- monoclinic MgHg$_3$O$_2$S$_2$ (space group C2): DFT-PBEsol transverse sound velocity v$_t$ of the polycrystalline aggregate 1.279 km s⁻¹, Debye temperature Θ$_D$ from the average sound velocity 159.6 K
- orthorhombic Ta$_2$W$_3$Al$_6$ (space group Amm2): DFT-r2SCAN crystal density 10.40 g/cm³, nearest-neighbor distance averaged over all atoms 2.617 Å, lattice parameter a 2.738 Å, unit-cell parameter b 4.416 Å, cell parameter along the c axis 28.39 Å, average distance between Ta and its 13 nearest neighbours 2.876 Å
- tetragonal TaNb$_{14}$Mo (space group P4/mmm), neutral Va$_{Nb}$ center (site 4 of 5), 32-atom supercell: HSE12s electronic density of states near the Fermi level (within about 0.4 eV) 1.048 states/eV per atom
- (11$\bar{2}$0)-oriented hexagonal ZrNbAlC surface (space group P$\bar{6}$m2), slab thickness = 4.8 Å: SOGGA vacuum work function 3.51 eV
- (1 1 0)-oriented tetragonal Rh$_8$Cu surface (space group I4/mmm), slab thickness = 22.6 Å: DFT-r2SCAN calculated band gap 0.00 eV
- rhombohedral MoCo$_3$Si$_4$ (space group R3), Ga$_{Si}$ center (next to 6 Co, 1 Mo and 6 Si), on 1 of 16 sublattice sites: MACE-MPA-0 (machine-learned potential) substitutional energy 0.76 eV
- (11$\bar{2}$0)-oriented rhombohedral InAu$_2$Sb surface (space group R$\bar{3}$m), slab thickness = 6.3 Å: DFT-HSE06 (remark: doubtful: the cell's symmetry or starting geometry may have kept it from a lower structure) vacuum work function 4.77 eV
- (0 0 1)-oriented orthorhombic SrMgAg surface (space group Pnma), slab thickness = 8.8 Å: DFT-HSE06 vacuum work function 2.58 eV
- monoclinic Sr$_2$Ca$_3$LaTe$_6$ (space group C2/m), neutral Va$_{Te}$ center (next to 3 Ca and 3 Sr), 36-site supercell, all Δμ = 0 relative to the elemental phases: DFT-r2SCAN defect formation enthalpy ΔH$_f$ 4.59 eV
- cubic Sr2TiAlO6 (space group #225), neutral Ti vacancy (V_Ti), 40-site supercell, all Δμ = 0 relative to the elemental phases: DFT-PBEsol defect formation enthalpy ΔH$_f$ 16.47 eV
- (11$\bar{2}$0)-oriented rhombohedral Ca$_2$BiS surface (space group R$\bar{3}$m), slab thickness = 8.0 Å: r²SCAN+SOC (remark: doubtful) electronic density of states near the Fermi level (within about 0.2 eV) 0.402 states/eV per atom
- (3 1 1)-oriented fluorite-type PtIn$_2$ surface, slab thickness = 9.6 Å: N12 (remark: doubtful: it includes the strain energy of another functional's geometry) specific surface energy 1.08 J/m²
- tetragonal YRu$_2$Ga$_2$C (space group P4/mmm), neutral Y$_{Ru}$ center, 24-atom supercell: DFT-PBEsol electronic density of states near the Fermi level (within about 0.4 eV) 0.485 states/eV per atom
- (1 1 0)-oriented tetragonal ScNi$_2$Zn surface (space group P4/mmm), slab thickness = 4.4 Å: DFT-r2SCAN nearest-neighbor distance averaged over all atoms 2.457 Å, geometric slab thickness excluding atomic radii 2.556 Å, min. internuclear distance 2.428 Å
- (0001)-oriented rhombohedral Ti$_2$Pd$_2$Sn surface (space group R$\bar{3}$m), slab thickness = 14.2 Å: WC net magnetic moment μ 0.17 μ_B/atom
- monoclinic Mg$_2$HgZn$_3$S$_6$ (space group Cm), neutral Va$_{S}$ center (next to 1 Hg, 2 Mg and 1 Zn), 36-site supercell, all Δμ = 0 relative to the elemental phases: DFT-r2SCAN defect formation enthalpy ΔH$_f$ 2.52 eV
- tetragonal Al$_2$SnTe (space group I$\bar{4}$2d): DFT-HSE06 formation energy per atom -0.18 eV atom⁻¹
- AgSb3 (space group R-3m), (10-10) surface, 12.1 Å film: DFT-PBEsol vacuum work function 4.36 eV
- hcp Hf (space group P63/mmc), (0001) surface, 15.0 Å film: DFT-PBEsol electronic density of states near the Fermi level (within about 0.2 eV) 1.074 states/eV per atom
- tetragonal Sc$_4$AsTe$_3$ (space group I4/mmm): DFT-HSE06 (remark: doubtful: it includes the strain energy of another functional's geometry) formation energy per atom -1.34 eV atom⁻¹
- rhombohedral TlIn$_2$WO$_3$F$_3$ (space group R3): DFT-PBEsol average volume per atom 17.3 A^3/atom
- B11 TiAg (space group P4/nmm), Bi substituting for Ti, 1 in 16: DFT-PBEsol electronic density of states near the Fermi level (within about 0.4 eV) 0.627 states/eV per atom
- Ba5Mg (space group C2/m): PET-OMat-S (machine-learned potential) formation energy per atom 0.01 eV atom⁻¹
- MgTiF6 (space group R-3), Au substituting for Mg, 1 in 4: DFT-HSE06 calculated energy of the lowest unoccupied state relative to the highest occupied state 1.707 eV, M$_{tot}$ per cell 1 μ_B, maximum local spin moment 0.760 μ_B